Computed values

wurtzite GeC (P6_3mc)
functional: GFN1-xTB (tight binding)
total energy with respect to the Cm structure: -154.0 meV atom⁻¹

ordered Si0.5Sn0.5 (Fm-3m)
functional: WC
remark: doubtful: it includes the strain energy of another functional's geometry
total energy with respect to the Cm structure: 137.7 meV atom⁻¹

3C-SiC
functional: MS2
remark: doubtful: it includes the strain energy of another functional's geometry
total energy with respect to the Cm structure: -933.0 meV atom⁻¹

Co1 Cu1 (R-3m)
functional: PW91
remark: doubtful: it includes the strain energy of another functional's geometry
total energy with respect to the Cm structure: 1.86 meV atom⁻¹

Cu1 Zr1 (Pm-3m)
functional: LDA
remark: doubtful: it includes the strain energy of another functional's geometry
total energy with respect to the Cm structure: 35.32 meV atom⁻¹

zincblende Sn0.5Ge0.5
functional: GGA-PBE
total energy with respect to the Cm structure: -50.04 meV atom⁻¹

ordered AlP0.5As0.5 (P-4m2)
functional: GGA-PBEsol
total energy with respect to the Cm structure: -0.47 meV atom⁻¹

CuPt-ordered In0.5Ga0.5As
functional: LDA
total energy with respect to the Cm structure: 15.04 meV atom⁻¹

wurtzite Si0.5Ge0.5 (P6_3mc)
functional: PET-OMAD-S (machine-learned potential)
total energy with respect to the Cm structure: 0.35 meV atom⁻¹

O5 Ta2 (Cmmm)
functional: LAK
remark: doubtful: it includes the strain energy of another functional's geometry
total energy with respect to the Cm structure: -68.63 meV atom⁻¹

tetradymite-type Bi2SeTe2 (R-3m)
functional: r2SCAN+D3(BJ)
total energy with respect to the Cm structure: -104.0 meV atom⁻¹

ordered Mg0.5Zn0.5O (R-3m)
functional: r²SCAN
remark: doubtful: it includes the strain energy of another functional's geometry
total energy with respect to the Cm structure: -11.37 meV atom⁻¹

ilmenite CdSnO3
functional: MACE-MPA-0 (machine-learned potential)
total energy with respect to the Cm structure: -125.0 meV atom⁻¹

ordered PbZr0.5Ti0.5O3 (P4mm)
functional: LDA+U
remark: doubtful: it includes the strain energy of another functional's geometry
total energy with respect to the Cm structure: -10.63 meV atom⁻¹

ordered ZnS0.5Se0.5 (P-4m2)
functional: TPSS
remark: doubtful: it includes the strain energy of another functional's geometry
total energy with respect to the Cm structure: 2.66 meV atom⁻¹

Au1 In1 (Pm-3m)
functional: PBE+D3(BJ)
remark: doubtful: it includes the strain energy of another functional's geometry
total energy with respect to the Cm structure: -26.81 meV atom⁻¹

Si2 Sn1 (I4/mmm)
functional: GFN1-xTB (tight binding)
total energy with respect to the Cm structure: 114.0 meV atom⁻¹

InAlN2 (I-42d)
functional: PET-MAD-S 1.6+D3(BJ) (machine-learned potential)
total energy with respect to the Cm structure: -43.62 meV atom⁻¹

CuAu-ordered Ga0.5Al0.5N (P-4m2)
functional: GGA-PBEsol
total energy with respect to the Cm structure: 10.07 meV atom⁻¹

PbSnS2 (R-3m)
functional: GGA-PBEsol
remark: doubtful: it includes the strain energy of another functional's geometry
total energy with respect to the Cm structure: 0.20 meV atom⁻¹

CuAu-ordered Ga0.5Al0.5As (P-4m2)
functional: AM05
total energy with respect to the Cm structure: -5.67 meV atom⁻¹

4H-ZnS, started as P63mc
functional: MACE-MPA-0 (machine-learned potential)
total energy with respect to the Cm structure: 0.61 meV atom⁻¹

ordered Ga0.5Al0.5Sb (P3m1)
functional: MACE-MPA-0 (machine-learned potential)
total energy with respect to the Cm structure: -1.44 meV atom⁻¹

orthorhombic perovskite LaYO3, started as Pna21
functional: LDA
remark: doubtful: it includes the strain energy of another functional's geometry
total energy with respect to the Cm structure: -25.29 meV atom⁻¹

Al1 Zn1 (R-3m)
functional: PET-MAD-S 1.6 (machine-learned potential)
total energy with respect to the Cm structure: -9.83 meV atom⁻¹

ilmenite ZnSnO3
functional: GGA-PBEsol
remark: doubtful: it includes the strain energy of another functional's geometry
total energy with respect to the Cm structure: -155.2 meV atom⁻¹

CuAu-ordered In0.5Ga0.5Sb (P-4m2)
functional: GGA-PBEsol
total energy with respect to the Cm structure: -82.97 meV atom⁻¹